DFT results

With HSE06@PBE, we obtain for a polar orthorhombic hafnia(100) slab in Pca2₁ (t_film = 10.4 Å) an electron affinity of 2.3 eV. Experimentally, HfO2 (phase not stated) has an electron affinity of 2.7 eV. Calculations on the (110) surface of zinc-blende SiGe in F-43m (5.9 Å film, hydrogen-capped) with revTPSS yield an electron affinity of 3.3 eV. With WC, we obtain for a sheet of Bi2InSbTe6 (remark: doubtful) an electron affinity of 4.6 eV. With PBE, we obtain for a GeSiO₄(010) slab in P2₁/c (t_film = 10.9 Å) an electron affinity of 5.6 eV. With HSE06, we obtain for a KNaH₂(110) slab in P4/mmm (t_film = 10.3 Å) an electron affinity of 0.6 eV. With PBE, we obtain for a neutral S-on-Se antisite in a sheet of SnPbSSe (36-atom cell) (remark: doubtful) an electron affinity of 3.3 eV. Calculations on an InGaAlAs₃(101̄0) slab in P6₃mc (t_film = 7.1 Å) with r²SCAN yield an electron affinity of 3.9 eV. With PBE, we obtain for a wurtzite zinc sulphide(112̄0) slab (t_film = 5.8 Å) an electron affinity of 3.5 eV. Experimentally, ZnS (phase not stated) has an electron affinity of 3.8 eV. With PBEsol, we obtain for a β-digallium triselenide(010) slab (t_film = 11.7 Å) an electron affinity of 4.1 eV. With LDA, we obtain for the (11-20) surface of Al5P4As in R3m (3.9 Å film) an electron affinity of 4.1 eV. With PBE+D3, we obtain for a sheet of BiSb3Se2Te4 in Pm (1 layer) (remark: doubtful) an electron affinity of 4.1 eV. With HSE06, we obtain for the (100) face of barium tritelluride (BaTe₃) in P4̄2₁m (t_film = 15.8 Å) an electron affinity of 4.0 eV.